Calculated properties

crystal & space group & method & result \\
\hline
SrCa5S6 & C2/m & r2SCAN & u_rms(Sr) along a at 298 K 0.086 angstrom; b-axis RMS displacement of Sr at 298 K 0.086 angstrom; u_rms of Sr along c at 298 K 0.086 angstrom; u_rms(Ca) along a at 298 K 0.091 angstrom; b-axis RMS displacement of Ca at 298 K 0.091 angstrom; u_rms of Ca along c at 298 K 0.091 angstrom \\
La3FeSiS7 & P63 & r2SCAN & u_rms of S along c at 298 K 0.096 angstrom; square root of the mean-square displacement (MSD) of S along an axis normal to c at 298 K 0.098 angstrom \\
Co2AlSi2 & P-3m1 & r2SCAN & u_rms of Co along c at 298 K 0.055 angstrom; square root of the mean-square displacement (MSD) of Co along an axis normal to c at 298 K 0.059 angstrom; u_rms of Al along c at 298 K 0.087 angstrom; square root of the mean-square displacement (MSD) of Al along an axis normal to c at 298 K 0.059 angstrom; u_rms of Si along c at 298 K 0.055 angstrom; square root of the mean-square displacement (MSD) of Si along an axis normal to c at 298 K 0.071 angstrom \\
MgCdTeSe & R3m & r2SCAN+rVV10 & u_rms of Se along c at 298 K 0.129 angstrom; square root of the mean-square displacement (MSD) of Se along an axis normal to c at 298 K 0.122 angstrom \\
Dy(OH)2Cl & P21/m & r2SCAN+rVV10 & u_rms(H) along a at 298 K 0.169 angstrom; b-axis RMS displacement of H at 298 K 0.186 angstrom; u_rms of H along c at 298 K 0.131 angstrom; u_rms(Cl) along a at 298 K 0.120 angstrom; b-axis RMS displacement of Cl at 298 K 0.098 angstrom; u_rms of Cl along c at 298 K 0.097 angstrom \\
Ba2CuZn2P3 & P63/mmc & r2SCAN & u_rms of P along c at 298 K 0.091 angstrom; square root of the mean-square displacement (MSD) of P along an axis normal to c at 298 K 0.084 angstrom \\
VCoB3 & Cmcm & r2SCAN & u_rms(B) along a at 298 K 0.063 angstrom; b-axis RMS displacement of B at 298 K 0.056 angstrom; u_rms of B along c at 298 K 0.055 angstrom \\
CrSnRuO6 & P42nm & r2SCAN+U & u_rms of Cr along c at 298 K 0.050 angstrom; square root of the mean-square displacement (MSD) of Cr along an axis normal to c at 298 K 0.056 angstrom; u_rms of Sn along c at 298 K 0.048 angstrom; square root of the mean-square displacement (MSD) of Sn along an axis normal to c at 298 K 0.057 angstrom; u_rms of Ru along c at 298 K 0.045 angstrom; square root of the mean-square displacement (MSD) of Ru along an axis normal to c at 298 K 0.051 angstrom \\
Mg2B24C & P-4n2 & r2SCAN & u_rms of Mg along c at 298 K 0.091 angstrom; square root of the mean-square displacement (MSD) of Mg along an axis normal to c at 298 K 0.080 angstrom; u_rms of B along c at 298 K 0.057 angstrom; square root of the mean-square displacement (MSD) of B along an axis normal to c at 298 K 0.056 angstrom; u_rms of C along c at 298 K 0.056 angstrom; square root of the mean-square displacement (MSD) of C along an axis normal to c at 298 K 0.051 angstrom \\
indium fluoride & R-3c & r2SCAN & u_rms of In along c at 298 K 0.091 angstrom; square root of the mean-square displacement (MSD) of In along an axis normal to c at 298 K 0.101 angstrom; u_rms of F along c at 298 K 0.137 angstrom; square root of the mean-square displacement (MSD) of F along an axis normal to c at 298 K 0.132 angstrom \\
CoTi(PO4)2 & P-1 & r2SCAN+U & u_rms(P) along a at 298 K 0.076 angstrom; b-axis RMS displacement of P at 298 K 0.071 angstrom; u_rms of P along c at 298 K 0.073 angstrom; u_rms(O) along a at 298 K 0.090 angstrom; b-axis RMS displacement of O at 298 K 0.090 angstrom; u_rms of O along c at 298 K 0.091 angstrom \\
rubidium vanadyl phosphate & P212121 & r2SCAN+U & u_rms(Rb) along a at 298 K 0.110 angstrom; b-axis RMS displacement of Rb at 298 K 0.139 angstrom; u_rms of Rb along c at 298 K 0.137 angstrom; u_rms(V) along a at 298 K 0.096 angstrom; b-axis RMS displacement of V at 298 K 0.092 angstrom; u_rms of V along c at 298 K 0.097 angstrom \\
ZnGaON & Pmc21 & r2SCAN & u_rms(O) along a at 298 K 0.071 angstrom; b-axis RMS displacement of O at 298 K 0.071 angstrom; u_rms of O along c at 298 K 0.075 angstrom; u_rms(N) along a at 298 K 0.072 angstrom; b-axis RMS displacement of N at 298 K 0.072 angstrom; u_rms of N along c at 298 K 0.071 angstrom \\
Sr5Cu2O8 & I4/mmm & r2SCAN & u_rms of Sr along c at 298 K 0.092 angstrom; square root of the mean-square displacement (MSD) of Sr along an axis normal to c at 298 K 0.085 angstrom; u_rms of Cu along c at 298 K 0.073 angstrom; square root of the mean-square displacement (MSD) of Cu along an axis normal to c at 298 K 0.067 angstrom; u_rms of O along c at 298 K 0.091 angstrom; square root of the mean-square displacement (MSD) of O along an axis normal to c at 298 K 0.082 angstrom \\
CsCuS & Cmcm & r2SCAN+rVV10 & u_rms(Cs) along a at 298 K 0.164 angstrom; b-axis RMS displacement of Cs at 298 K 0.171 angstrom; u_rms of Cs along c at 298 K 0.180 angstrom; u_rms(Cu) along a at 298 K 0.174 angstrom; b-axis RMS displacement of Cu at 298 K 0.154 angstrom; u_rms of Cu along c at 298 K 0.128 angstrom \\
Sr7Y6SF30 & R-3 & r2SCAN & u_rms of Sr along c at 298 K 0.131 angstrom; square root of the mean-square displacement (MSD) of Sr along an axis normal to c at 298 K 0.090 angstrom; u_rms of Y along c at 298 K 0.071 angstrom; square root of the mean-square displacement (MSD) of Y along an axis normal to c at 298 K 0.069 angstrom; u_rms of S along c at 298 K 0.093 angstrom; square root of the mean-square displacement (MSD) of S along an axis normal to c at 298 K 0.085 angstrom \\
K2PtAs2 & Cmcm & r2SCAN+rVV10 & u_rms(K) along a at 298 K 0.158 angstrom; b-axis RMS displacement of K at 298 K 0.158 angstrom; u_rms of K along c at 298 K 0.157 angstrom; u_rms(Pt) along a at 298 K 0.191 angstrom; b-axis RMS displacement of Pt at 298 K 0.114 angstrom; u_rms of Pt along c at 298 K 0.107 angstrom \\
tephroite (manganese orthosilicate) & - & r2SCAN+U & u_rms(O) along a at 298 K 0.089 angstrom; b-axis RMS displacement of O at 298 K 0.086 angstrom; u_rms of O along c at 298 K 0.076 angstrom \\
K3SbSeS3 & R3c & r2SCAN+rVV10 & u_rms of S along c at 298 K 0.171 angstrom; square root of the mean-square displacement (MSD) of S along an axis normal to c at 298 K 0.144 angstrom \\
Ag2BiAlS4 & Pmn21 & r2SCAN & u_rms(Al) along a at 298 K 0.112 angstrom; b-axis RMS displacement of Al at 298 K 0.134 angstrom; u_rms of Al along c at 298 K 0.129 angstrom; u_rms(S) along a at 298 K 0.128 angstrom; b-axis RMS displacement of S at 298 K 0.145 angstrom; u_rms of S along c at 298 K 0.148 angstrom \\
Cs2Ag2TiS4 & P42/mcm & r2SCAN+rVV10 & u_rms of S along c at 298 K 0.127 angstrom; square root of the mean-square displacement (MSD) of S along an axis normal to c at 298 K 0.117 angstrom \\
BaCoOS & Cmcm & r2SCAN & u_rms(O) along a at 298 K 0.124 angstrom; b-axis RMS displacement of O at 298 K 0.110 angstrom; u_rms of O along c at 298 K 0.100 angstrom; u_rms(S) along a at 298 K 0.081 angstrom; b-axis RMS displacement of S at 298 K 0.094 angstrom; u_rms of S along c at 298 K 0.098 angstrom \\
Ba3NiSn2O9 & P-3m1 & r2SCAN+U & u_rms of O along c at 298 K 0.090 angstrom; square root of the mean-square displacement (MSD) of O along an axis normal to c at 298 K 0.091 angstrom \\
BP3N6 & P21/c & r2SCAN & u_rms(N) along a at 298 K 0.061 angstrom; b-axis RMS displacement of N at 298 K 0.061 angstrom; u_rms of N along c at 298 K 0.065 angstrom \\